{"formula": "Ti4CN", "sg": "C2/m", "xc": "DFT-PBE", "a [Å]": 9.842, "unit-cell parameter b [Å]": 4.196, "cell length c [Å]": 8.391, "volumetric mass density [g/cm^3]": 4.608, "average nearest-neighbour interatomic distance [Å]": 2.075, "lattice angle β of the conventional cell [degrees]": 115.2}
{"formula": "Sn6SiGe3", "sg": "Pm", "xc": "DFT-PBEsol", "enthalpy of formation [eV per atom]": 0.06}
{"formula": "Al5P3As2", "sg": "R3m", "xc": "MACE-MPA-0 (machine-learned potential)", "single-crystal elastic constant C44 [GPa]": 35.71, "VRH Poisson's ratio": 0.309, "empirically predicted hardness HV [GPa]": 6.077, "polycrystalline longitudinal sound velocity [km/s]": 7.093, "transverse sound velocity vt of the polycrystalline aggregate [km/s]": 3.729, "θD from elastic constants [K]": 445.3}
{"formula": "zinc blende gallium arsenide", "sg": "F-43m", "xc": "HSE06@PBE", "calculated maximum gap around the Fermi energy [eV]": 0.846, "calculated occupied-unoccupied gap [eV]": 0.846, "observed": "band gap = 1.42 eV (sphalerite, 298 K)"}
{"formula": "MnCrTe2", "sg": "P-3m1", "case": "(10-10) surface, 7.1 Å thick film", "xc": "DFT-PBEsol", "density of states within about 0.2 eV of the Fermi energy [states/eV per atom]": 0.615, "electron spin polarization in an energy window around EF [%]": 3.35, "largest local magnetic moment (spin contribution) [Bohr magnetons]": 3.669}
{"formula": "ZrNi4As2", "sg": "P42/mnm", "case": "(001) surface, 7.4 Å film", "xc": "DFT-PBEsol", "density of states within about 0.2 eV of the Fermi energy [states/eV per atom]": 0.819}
{"formula": "WMoO6", "sg": "P4mm", "xc": "DFT-PBEsol", "remark": "doubtful: the cell and its end members may not have kept one structure", "mixing enthalpy with respect to P4/nmm WO3 and P4/nmm MoO3 [meV per atom]": 3.835}
{"formula": "3C-silicon carbide", "case": "(110) surface, H-terminated 4.6 Å slab", "xc": "revPBE", "VBM depth below vacuum [eV]": 5.21}
{"formula": "β-brass (CuZn)", "sg": "Pm-3m", "case": "(110) surface, 6.3 Å film", "xc": "DFT-PBE", "average nearest-neighbour interatomic distance [Å]": 2.550, "height difference between the highest and lowest nuclei in the film [Å]": 4.368, "minimum interatomic distance [Å]": 2.527}
{"formula": "Se2S", "sg": "C2", "xc": "hybrid DFT (HSE06)", "calculated bandgap [eV]": 1.65}
{"formula": "Sn2HgAu9", "sg": "C2", "case": "(100) surface, 13.1 Å thick film", "xc": "DFT (r2SCAN)", "density of states within about 0.2 eV of the Fermi energy [states/eV per atom]": 0.274}
{"formula": "barium iron tantalate (Ba2FeTaO6)", "sg": "P4/mmm", "xc": "DFT-PBE", "remark": "not the ground state", "a [Å]": 4.026, "cell length c [Å]": 8.488}
{"formula": "AlSc5N6", "sg": "P31m", "xc": "PET-OMat-S (machine-learned potential)", "volume per atom [Å3/atom]": 13.1}
{"formula": "Sn3GeSe8", "sg": "P-3m1", "case": "sheet, 1 layer", "xc": "HSEsol", "VBM depth below vacuum [eV]": 6.43}
{"formula": "Mo4Ge5Si3", "sg": "Pm", "case": "As at the Ge position (site 1 of 5), dopant: As, 20%", "xc": "rSCAN", "density of states within about 0.4 eV of the Fermi energy [states/eV per atom]": 0.195}
{"formula": "α-quartz germanium dioxide", "sg": "P3121", "case": "(0001) surface, 5.6 Å thick film", "xc": "DFT (LDA)", "electron affinity [eV]": 6.26}